Calculations on La$_{3}$InSe$_{2}$ (Immm) with r2SCAN+rVV10 yield a formation energy per atom of -1.69 eV per atom.
Calculations on RaTcF6 (R-3m) with DFT (r2SCAN) yield a formation energy per atom of -3.12 eV per atom.
Calculations on KGdMgS3 (P21/m) with r2SCAN+rVV10 yield a formation energy per atom of -1.90 eV per atom.
With DFT (r2SCAN), we obtain for CuAu6Ga (I4/mmm) a formation energy per atom of -0.06 eV per atom.
With DFT (r2SCAN), we obtain for Y2ZnAl3 (P63/mmc) a formation energy per atom of -0.51 eV per atom.
Calculations on CuIn$_{5}$S$_{8}$ (C2) with DFT (r2SCAN) yield a formation energy per atom of -0.70 eV per atom.
With DFT (r2SCAN), we obtain for Pu2AsO2 (P-3m1) a formation energy per atom of -2.72 eV per atom.
With DFT (r2SCAN), we obtain for Ca$_{3}$NiZn$_{2}$ (Pnma) a formation energy per atom of -0.21 eV per atom.
Calculations on MgRhCuIn (Pmmm) with DFT (r2SCAN) yield a formation energy per atom of -0.33 eV per atom.
Calculations on NaIn$_{5}$S$_{8}$ (F$\bar{4}$3m) with DFT (r2SCAN) yield a formation energy per atom of -0.84 eV per atom.
Calculations on Ba3Zn8Al3 (Immm) with DFT (r2SCAN) yield a formation energy per atom of -0.20 eV per atom.
With DFT (r2SCAN), we obtain for Sc$_{5}$AgAu$_{4}$ (P4/mmm) a formation energy per atom of -0.74 eV per atom.